{"compound": "a-Ga-Zn-O (cation ratio Ga:Zn = 1:2)", "system": "Ga atom (neighbours O at 1.87, 1.92 and 2.02 Å; H at 1.55 Å; nearest metal Zn at 2.82 Å; 1.55 Å from the defect) at an O vacancy holding one H (charge +1; as H on metal; the missing O was bonded to 2 Ga and 1 Zn; nearest metals Ga at 1.7 Å, Zn at 2.9 Å, Ga at 3.0 Å, Zn at 3.4 Å and Zn at 3.4 Å)", "method": "LAK on r²SCAN geometries", "remark": "such values missed their lab check; a learned potential made the glass", "⁷¹Ga quadrupolar coupling constant C_Q [MHz]": -35.1, "EFG asymmetry parameter η": 0.65}
{"compound": "gaseous Zr(SH)3", "system": "name: tris(sulfanyl)zirconium", "method": "binary-encounter-Bethe (BEB) theory on Hartree-Fock orbitals with an ωB97M-V threshold", "remark": "not checked against measurements; Hartree-Fock's electronic state may differ from DFT's", "total electron impact ionisation cross-section at 50 eV [Å²]": 16.0, "total electron impact ionisation cross-section at 70 eV [Å²]": 16.2, "total electron impact ionisation cross-section at 100 eV [Å²]": 15.2, "total electron impact ionisation cross-section at 200 eV [Å²]": 11.4, "total electron impact ionisation cross-section at 500 eV [Å²]": 6.45, "total electron impact ionisation cross-section at 1000 eV [Å²]": 3.85}
{"compound": "WO2Cl2 + SiH2Cl2 → WO(SiH2ClO)Cl3 (addition, gas phase)", "method": "ωB97M-V//ωB97X-D3(BJ)", "Eckart κ(T) for the highest transition state at T = 100 °C": 1, "Eckart κ(T) for the highest transition state at T = 200 °C": 1, "Eckart κ(T) for the highest transition state at T = 300 °C": 1, "Eckart κ(T) for the highest transition state at T = 400 °C": 1}
{"compound": "clean platinum (111) surface", "system": "reaction Hf(NMe2)4 → Hf(NMe2)3* + NMe2* (Hf(NMe2)4 = tetrakis(dimethylamido)hafnium), A = 1.07 nm², P = 10 Pa", "method": "transition-state theory on optB88-vdW//r²SCAN+rVV10", "remark": "r2SCAN+rVV10 missed its lab check on sticking probabilities; a higher saddle may lie on the way; crowded by its periodic images; its electronic state is in doubt; the product can fall back, so it assumes a further step that takes 1 s; with estimated vibrations", "log10 of the net rate per site in s⁻¹ at 150 °C, for this reaction in the absence of competing ones": -4.2, "log10 of the net rate per site in s⁻¹ at 250 °C, for this reaction in the absence of competing ones": -3.1, "log10 of the net rate per site in s⁻¹ at 350 °C, for this reaction in the absence of competing ones": -2.3, "log10 of the net rate per site in s⁻¹ at 450 °C, for this reaction in the absence of competing ones": -1.8}
{"compound": "gaseous EtSH", "system": "name: ethanethiol", "method": "binary-encounter-Bethe (BEB) theory on Hartree-Fock orbitals with an ωB97M-V threshold", "remark": "not checked against measurements", "incident electron energy at maximum ionization cross section [eV]": 69}
{"compound": "cubic In2O3", "system": "Pt_i center", "method": "HSE06 hybrid DFT", "remark": "a further charge may be stable; a lower state may be missing; this method missed its lab check", "most positive stable charge [e]": 4, "lowest stable net charge [e]": 0.00}
{"compound": "a-SiO2 (4.1 OH/nm²)", "system": "band of the twist of CH2 bonded to C and Si (mixed with the rock of CH3 bonded to C; the higher in wavenumber of 2 such; one mode per cell) at the reacting site after the step O-H* + Si(nPr)Cl3 → O-Si(nPr)Cl2* + HCl, simulation cell of 1.5 nm²", "method": "r²SCAN+rVV10", "remark": "not checked against measurements; one small patch, and a learned potential made the glass; the product may have lower forms", "infrared intensity per cell for polarization perpendicular to the surface [km/mol]": 0.0}
{"compound": "one Li atom on a free-standing 1H-WSe2 sheet missing one complete WSe_6 trigonal prism", "method": "rev-vdW-DF2 on r²SCAN+rVV10 geometries", "remark": "not checked against measurements; the empty opening is metastable; leaving the opening costs more", "penetration barrier through the sheet from the landing site [eV]": 0.13}
{"compound": "hcp Ru", "space_group": "P63/mmc", "system": "r2SCAN structure", "method": "LAK + Boltzmann transport with a constant mean free path", "remark": "the same calculation in r2SCAN missed its lab check", "ordinary Hall coefficient R0 at 295 K in a weak field parallel to a (negative for electron-like carriers) [×10⁻¹⁰ m³/C]": 0.361, "ordinary Hall resistivity per unit field ρH/B at 295 K for weak B along c (negative for electron-like conduction) [×10⁻¹⁰ m³/C]": 0.055, "orientationally averaged weak-field ordinary Hall coefficient at 295 K [×10⁻¹⁰ m³/C]": 0.259}
{"compound": "elementary step HCOOH* + * → HCOO* + H* on Ir(111)", "method": "harmonic transition-state theory on optB88-vdW//rev-vdW-DF2", "remark": "the same calculation in rev-vdW-DF2 missed its lab check on barriers", "log10 of the forward rate constant in s⁻¹ at 200 °C": 10.2, "log10 of the forward rate constant in s⁻¹ at 300 °C": 10.7, "log10 of the forward rate constant in s⁻¹ at 400 °C": 11.0, "log10 of the reverse reaction rate per site in s⁻¹ at unit coverages and 300 °C": 5.2, "log10 of the fraction of gas-phase collisions with the surface that lead to reaction at 300 °C": -0.2}
{"compound": "diamond-cubic Ge", "space_group": "Fd-3m", "system": "Si on Ge's site, with the pure elements as reservoirs", "method": "r²SCAN with HSE06 band edges", "remark": "an unsure finite-size correction; not checked against measurements", "defect formation energy at mid-gap [eV]": 0.04, "equilibrium charge state for a mid-gap Fermi level [e]": 0.00}
{"compound": "monoclinic HfO2", "space_group": "P21/c", "system": "As on Hf's site, charge 0, spin 1/2, about C1 symmetry, nucleus: O with 1 As at 1.81 Å and 2 Hf at 2.12 to 2.14 Å, 1.81 Å from the atom with the most spin", "method": "DD-PBE0 on HSE06 geometries", "remark": "this charge is never the stable one", "a_iso(¹⁷O) [MHz]": -5.67, "anisotropic ¹⁷O hyperfine coupling constant b (A∥ = a + 2b) [MHz]": -9.53, "electric quadrupole interaction constant eQV_zz/h of O-17 [MHz]": -5.55, "spin density integrated over the atom's Voronoi cell [electrons]": 0.052}
{"compound": "wurtzite AlN", "system": "N_Al center, total spin moment of 1 μB in the -3 charge state and 0 μB in the -4 charge state, with a metastable structure in the -3 charge state", "method": "HISS", "remark": "an unsure charge correction; one vibration describes it poorly; such barriers missed their lab check, and real ones can be far lower", "classical barrier for electron capture at charge state -3 (configuration-coordinate diagram) [eV]": 0.06, "nonradiative electron capture barrier in the Marcus approximation, charge state -3 before capture [eV]": 0.04}
{"compound": "OH-containing amorphous SiO2 (OH/Si molar ratio 1/6, cell composition Si36O75H6)", "system": "reaction Si-O + H2O → Si-OH + H-O of one molecule with one Si-O bond, TS structure for a 1.61 Å scissile bond chosen as representative, where the attacked silicon has 4 O ligands and the leaving oxygen binds 2 Si at 171° to the bond", "method": "r²SCAN+rVV10", "remark": "the glass is a bond-switching model", "r(Si_attacked–O_leaving) [Å]": 2.04, "internuclear distance r between the attacked silicon and the oxygen of the attacking molecule [Å]": 1.78, "distance between the O of the molecule and the transferred H [Å]": 1.66, "internuclear distance r from the migrating H to the leaving-group O [Å]": 1.00}
{"compound": "the reaction CH3NC* → CH2NC* + H* on Si-terminated Mo5Si3(110)", "method": "optB88-vdW//rev-vdW-DF2", "remark": "the same calculation in rev-vdW-DF2 missed its lab check", "reaction barrier measured from the adsorbed reactant [eV]": 0.87}
{"compound": "the gas-phase dissociative ionization e⁻ + Ni(CO)2(py) → Ni(CO)2⁺ + pyridine + 2 e⁻", "system": "py: pyridine", "method": "PBE0-D3(BJ)//ωB97X-D3(BJ)", "remark": "not checked against measurements; the double hybrid and the other functionals disagree", "thermodynamic threshold energy at 0 K [eV]": 8.58}
{"compound": "a-In-Ga-O (cation ratio In:Ga = 2:1)", "system": "O atom (bonded to 3 Ga at 1.86 to 1.95 Å), pristine, quenched model 1", "method": "LAK on r²SCAN geometries", "remark": "such values missed their lab check; a learned potential made the glass", "¹⁷O quadrupole coupling constant (C_Q) [MHz]": 5.03}
{"compound": "Ba replacing Pb at the 180° (100) DW in tetragonal-phase PbTiO3", "system": "biaxially clamped to SrTiO3 along a and b, defect charge state 0, located at (0, 0, 0) of the paraelectric parent cell, periodic wall area 65 Å² per defect", "method": "r²SCAN+rVV10", "remark": "not checked against measurements", "binding energy between defect and domain wall, Eb > 0 for attraction [eV]": 0.173, "unsigned energy difference of the defect between the two domains [eV]": 0.001}
{"compound": "sublimation Al2(dmae)2Cl4(s) → Al2(dmae)2Cl4(g)", "system": "P21/c molecular solid, 2 f.u. in each primitive cell, hypothetical packing borrowed from the analogous gallium compound", "method": "PBE0-D4//rev-vdW-DF2", "remark": "the same calculation in rev-vdW-DF2 missed its lab check on differences between like compounds", "sublimation energy at 0 K without ZPE [kJ/mol]": 137.1, "solid-to-gas enthalpy change at 298 K [kJ/mol]": 132.3, "D4 dispersion correction to the static sublimation energy [kJ/mol]": 110.8}
{"compound": "amorphous TiO2 surface with an OH density of 4.1 nm⁻²", "system": "reaction C4H10O3P* + H2 → BuPO3H2 + H* at a full inhibitor layer of butylphosphonic acid (bound by BuPO3H2 + OH* → PC4H10O3* + H2O; 3.4 per nm²), supercell area of 1.46 nm²", "method": "ωB97M-V//r²SCAN+rVV10", "remark": "r2SCAN+rVV10 missed its lab check on layers' densities and losses; one patch of a glass that a learned potential made", "reaction energy from the separated reactants to the adsorbed products [eV]": 1.84, "reaction energy from the separated reactants to the separated products [eV]": 3.26, "energy of desorption of the volatile product [eV]": 1.42}
{"compound": "β-Si3N4", "space_group": "P63/m", "system": "Cd on Si's site", "method": "HSE06 hybrid DFT", "remark": "a further charge may be stable", "most positive stable charge [e]": 0.00, "lowest stable net charge [e]": -2}
{"compound": "amorphous Si2N2O network", "system": "reaction Si-N + NH3 → Si-NH2 + H-N of one molecule with one Si-N bond, one typical bond, r = 1.75 Å, θ(Si–N–Si) = 90°/151° to it, nearest neighbors of attacked Si: 4 N, of leaving N: 3 Si", "method": "r²SCAN+rVV10", "remark": "a learned potential made the glass", "ZPE correction to the reaction energy (from the gas-phase molecule and pristine glass) [eV]": 0.18}
{"compound": "gas-phase dissociative ionization e⁻ + CF3NO → CF2NO⁺ (much stretched) + F + 2 e⁻", "system": "parent molecule: trifluoronitrosomethane", "method": "ωB97M-V//ωB97X-D3(BJ)", "remark": "a ground state's spin is unsure; DFT may falsely share the charge between the ion's pieces", "thermodynamic threshold energy at 0 K [eV]": 13.83}
{"compound": "C40 VSi2", "space_group": "P6222", "system": "(0001) surface orientation, in-plane transport direction orthogonal to [11-20], no grain boundaries, purely diffuse surface scattering", "method": "r²SCAN + a Boltzmann size-effect model", "remark": "not checked against measurements; its bulk resistivity comes from a calculation that missed its lab check", "295 K resistivity of a 5 nm-thick film [μΩ cm]": 83.0, "295 K resistivity of a 10 nm-thick film [μΩ cm]": 76.6, "295 K resistivity of a 20 nm-thick film [μΩ cm]": 73.1}